{"formula": "Hf2NbVN4", "sg": "Cm, no. 8", "xc": "DFT-r2SCAN", "mean atomic volume [Å³ per atom]": 10.9}
{"formula": "CaYAsS", "sg": "R3m, no. 160", "xc": "DFT-PBEsol", "remark": "doubtful: the gap is so narrow that the bands may be inverted", "hole effective mass mh* harmonically averaged over directions [mₑ]": 0.348}
{"formula": "AgAlS2 (100) surface", "sg": "Pna2_1, no. 33", "case": "13.2 Å thick film", "xc": "optB88-vdW", "CBM depth below vacuum [eV]": 4.22}
{"formula": "BaCaAsF", "sg": "P4/nmm, no. 129", "xc": "DFT-r2SCAN", "mean atomic volume [Å³ per atom]": 26.8}
{"formula": "IrCo8", "sg": "I4/mmm, no. 139", "xc": "DFT-PBEsol", "lowest q = 0 optical phonon frequency ν_opt (minus sign if imaginary) [cm-1]": 131.9}
{"formula": "Cu4As (110) surface", "sg": "I4/m, no. 87", "case": "12.3 Å thick film", "xc": "N12", "work function Φ [eV]": 3.69}
{"formula": "NbIr7", "sg": "Fm-3m", "case": "neutral Ir vacancy (next to 12 Ir), 32-atom cell, Ir-rich", "xc": "DFT-r2SCAN", "remark": "doubtful", "formation energy E_f [eV]": 1.94}
{"formula": "TaSnS2Se2", "sg": "P-3m1, no. 164", "case": "neutral Vac_{Ta} center, 24-atom supercell, referenced to the pure elements", "xc": "TM", "remark": "doubtful: it includes the strain energy of another functional's geometry", "formation energy E_f [eV]": 3.36}
{"formula": "Ba2MgAu6Al", "case": "film, in (11-20) orientation,, slab thickness of about 10 Å, surface indexed in the ordered cell", "xc": "DFT-HSE06", "calculated bandgap energy [eV]": 0.00}
{"formula": "V2Co2Zn", "sg": "P4/mbm", "case": "(101) surface, 9.9 Å film", "xc": "DFT-PBEsol", "mean nearest-neighbor separation [Å]": 2.334, "geometric slab thickness excluding atomic radii [Å]": 9.046, "closest atom–atom distance [Å]": 2.176}
{"formula": "Sc6ZrS8", "sg": "Fm-3m, no. 225", "case": "neutral Vac_{S} center (5-fold site), cell size N_atoms = 30", "xc": "MVS", "DOS near EF (about ±0.4 eV) [states/eV per atom]": 0.466}
{"formula": "Cu3Ge", "sg": "P6_3/mmc, no. 194", "case": "neutral Vac_{Ge} center, 24-atom cell, Cu-rich growth conditions", "xc": "DFT-HSE06", "remark": "doubtful: it includes the strain energy of another functional's geometry", "formation energy E_f [eV]": 0.74}
{"formula": "Ag2InAlTe4", "sg": "I-4", "case": "Pb substituting for In, 1 in 5", "xc": "DFT-r2SCAN", "total spin magnetic moment of the cell [μB]": 1, "maximum atom-resolved spin moment [μB]": 0.110}
{"formula": "ZrTeS4", "case": "neutral Zr_{Te} center in a sheet, cell size N_atoms = 36", "xc": "DFT (LDA)", "CBM depth below vacuum [eV]": 5.24}
{"formula": "In7FeP8", "sg": "P-4m2, no. 115", "case": "distant dopant pair", "xc": "HSE12", "remark": "doubtful: it includes the strain energy of another functional's geometry", "E(pair) − E(isolated defects) [eV]": 0.005}
{"formula": "chalcopyrite-type CuPN2", "case": "Mo_{P} center, doped with 25% molybdenum", "xc": "PBEsol+DMFT", "maximum long-time d-shell magnetic moment in the paramagnetic phase [μB]": 0.764, "maximum equal-time d-shell moment [μB]": 1.796}